Task: estimate the HSE06 result for the carbon interstitial (C_i) in m-ZrO2 (charge +1, spin 1/2, about C1 symmetry, nucleus: O with 1 C at 1.40 Å and 3 Zr at 2.19 to 2.41 Å, 1.4 Å from the atom with the most spin) (remark: this charge is never the stable one).
Answer: Fermi contact hyperfine coupling a_iso of ¹⁷O -16.9 MHz, anisotropic part b of the ¹⁷O hyperfine interaction (A∥ = a_iso + 2b) -15.5 MHz, ¹⁷O quadrupolar coupling constant C_Q -6.89 MHz, EFG asymmetry (V_xx − V_yy)/V_zz 0.59, atomic spin population (Voronoi partitioning) 0.093 electrons and integrated s spin density inside the atomic PAW sphere 0.002 electrons

Task: estimate the DD-PBE0 on HSE06 geometries result for cobalt incorporated on the gallium sublattice (Co_Ga) in β-Ga2O3 (charge +1, spin 1/2, on the Ga site with 6 O at a mean 2.00 Å, about Cs symmetry, nucleus: O with 1 Co at 1.84 Å and 2 Ga at 1.88 Å, 1.84 Å from the atom with the most spin).
Answer: Fermi contact hyperfine coupling a_iso of ¹⁷O -8.23 MHz, anisotropic part b of the ¹⁷O hyperfine interaction (A∥ = a_iso + 2b) -16.4 MHz, ¹⁷O quadrupolar coupling constant C_Q 6.45 MHz and atomic spin population (Voronoi partitioning) 0.059 electrons

Task: estimate the DD-PBE0 on HSE06 geometries result for arsenic incorporated on the oxygen sublattice (As_O) in ZnO (charge +1, spin 1, about C1 symmetry, nucleus: O with 4 Zn at 1.92 to 1.99 Å, 3.34 Å from the atom with the most spin).
Answer: Fermi contact hyperfine coupling a_iso of ¹⁷O -9.76 MHz, anisotropic part b of the ¹⁷O hyperfine interaction (A∥ = a_iso + 2b) -5.03 MHz, ¹⁷O quadrupolar coupling constant C_Q -0.86 MHz and atomic spin population (Voronoi partitioning) 0.059 electrons

Task: estimate the PBEsol on HSE06 geometries result for an oxygen-site vacancy (V_O) in α-quartz SiO2 (charge -1, spin 1/2, about C1 symmetry, nucleus: O with 2 Si at 1.60 to 1.70 Å, 3.8 Å from the atom with the most spin) (remark: a lower, rearranged state exists).
Answer: Fermi contact hyperfine coupling a_iso of ¹⁷O -64.2 MHz, anisotropic part b of the ¹⁷O hyperfine interaction (A∥ = a_iso + 2b) -11.8 MHz, ¹⁷O quadrupolar coupling constant C_Q -4.01 MHz and atomic spin population (Voronoi partitioning) 0.081 electrons

Task: estimate the DD-PBE0 on HSE06 geometries result for copper incorporated on the aluminum sublattice (Cu_Al) in α-Al2O3 in #167 (charge 0, spin 1, about C3 symmetry, nucleus: O with 4 Al at 1.86 to 1.97 Å, 4.66 Å from the atom with the most spin, mean of 3 alike).
Answer: Fermi contact hyperfine coupling a_iso of ¹⁷O -1.01 MHz, anisotropic part b of the ¹⁷O hyperfine interaction (A∥ = a_iso + 2b) -0.70 MHz, ¹⁷O quadrupolar coupling constant C_Q 2.40 MHz and atomic spin population (Voronoi partitioning) 0.007 electrons

Q: What does HSE06 give for ruthenium incorporated on the hafnium sublattice (Ru_Hf) in monoclinic HfO2 in #14 (charge +2, spin 1, about C1 symmetry, nucleus: O with 1 Ru at 1.98 Å and 2 Hf at 2.11 Å, 1.98 Å from the atom with the most spin)?
A: The Fermi contact hyperfine coupling a_iso of ¹⁷O is -4.62 MHz, the anisotropic part b of the ¹⁷O hyperfine interaction (A∥ = a_iso + 2b) is -4.46 MHz, the ¹⁷O quadrupolar coupling constant C_Q is -6.72 MHz, the EFG asymmetry (V_xx − V_yy)/V_zz is 0.26, the atomic spin population (Voronoi partitioning) is 0.042 electrons and the integrated s spin density inside the atomic PAW sphere is 0.001 electrons.

Q: What does r2SCAN on HSE06 geometries give for the hydrogen-oxygen pair (H_i–O_i) in InGaZnO4 in #10 (Ga and Zn ordered in rows, charge 0, spin 1/2, about C1 symmetry, nucleus: O with 1 Ga at 1.84 Å and 2 Zn at 1.95 to 2.02 Å, 2.33 Å from the atom with the most spin) (remark: this charge is never the stable one; in a test radical the isotropic part was over 25% off the all-electron value)?
A: The Fermi contact hyperfine coupling a_iso of ¹⁷O is -63.2 MHz and the anisotropic part b of the ¹⁷O hyperfine interaction (A∥ = a_iso + 2b) is -33.8 MHz.

Task: estimate the DD-PBE0 on HSE06 geometries result for a vacancy of Ge next to a vacancy of O in rutile GeO2 in P42/mnm (charge -1, spin 1/2, about Cs symmetry, nucleus: O with 3 Ge at 1.87 to 1.92 Å, 2.65 Å from the atom with the most spin, mean of 2 alike).
Answer: Fermi contact hyperfine coupling a_iso of ¹⁷O -3.95 MHz, anisotropic part b of the ¹⁷O hyperfine interaction (A∥ = a_iso + 2b) -3.66 MHz, ¹⁷O quadrupolar coupling constant C_Q 7.64 MHz and atomic spin population (Voronoi partitioning) 0.017 electrons

Q: What does DD-PBE0 on HSE06 geometries give for iron incorporated on the indium sublattice (Fe_In) in bixbyite In2O3 (charge +2, spin 3/2, on the In site with 6 O at a mean 2.18 Å, about S6 symmetry, nucleus: O with 4 In at 2.11 to 2.25 Å, 4.02 Å from the atom with the most spin, mean of 6 alike)?
A: The Fermi contact hyperfine coupling a_iso of ¹⁷O is -0.44 MHz, the anisotropic part b of the ¹⁷O hyperfine interaction (A∥ = a_iso + 2b) is -0.37 MHz, the ¹⁷O quadrupolar coupling constant C_Q is 1.81 MHz and the atomic spin population (Voronoi partitioning) is -0.001 electrons.

Task: estimate the r2SCAN on HSE06 geometries result for Ga on Hf's site in HfZrO4 in Pc (polar orthorhombic phase, Hf and Zr in alternate (001) planes, charge +1, spin 1, about C1 symmetry, nucleus: O with 1 Hf at 2.05 Å and 2 Zr at 2.05 to 2.17 Å, 2.77 Å from the atom with the most spin) (remark: a lower, rearranged state exists; in a test radical the isotropic part was over 25% off the all-electron value).
Answer: Fermi contact hyperfine coupling a_iso of ¹⁷O -5.10 MHz and anisotropic part b of the ¹⁷O hyperfine interaction (A∥ = a_iso + 2b) -3.90 MHz

Q: What does r2SCAN on HSE06 geometries give for the oxygen-vacancy pair (O_N–V_N) in Si2N2O in #36 (charge +1, spin 1/2, about C1 symmetry, nucleus: O with 2 Si at 1.62 to 1.65 Å, 3.94 Å from the atom with the most spin) (remark: this charge is never the stable one; in a test radical the isotropic part was over 25% off the all-electron value)?
A: The Fermi contact hyperfine coupling a_iso of ¹⁷O is -31.5 MHz and the anisotropic part b of the ¹⁷O hyperfine interaction (A∥ = a_iso + 2b) is -2.95 MHz.

Task: estimate the HSE06 result for an oxygen-site vacancy (V_O) in hafnon (HfSiO4) (charge -3, spin 1/2, about Cs symmetry, nucleus: O with 1 Si at 1.78 Å and 2 Hf at 2.05 to 2.17 Å, 3.79 Å from the atom with the most spin, mean of 2 alike) (remark: the state is in doubt).
Answer: Fermi contact hyperfine coupling a_iso of ¹⁷O -21.8 MHz, anisotropic part b of the ¹⁷O hyperfine interaction (A∥ = a_iso + 2b) -1.58 MHz, ¹⁷O quadrupolar coupling constant C_Q 2.53 MHz, EFG asymmetry (V_xx − V_yy)/V_zz 0.79, atomic spin population (Voronoi partitioning) 0.015 electrons and integrated s spin density inside the atomic PAW sphere 0.002 electrons

Q: What does DD-PBE0 on HSE06 geometries give for N on O's site next to interstitial H in anatase TiO2 in I41/amd (charge +1, spin 1/2, about Cs symmetry, nucleus: O with 3 Ti at 1.92 to 1.99 Å, 2.61 Å from the atom with the most spin, mean of 2 alike) (remark: this charge is never the stable one)?
A: The Fermi contact hyperfine coupling a_iso of ¹⁷O is -1.29 MHz, the anisotropic part b of the ¹⁷O hyperfine interaction (A∥ = a_iso + 2b) is -1.97 MHz, the ¹⁷O quadrupolar coupling constant C_Q is -1.19 MHz and the atomic spin population (Voronoi partitioning) is 0.010 electrons.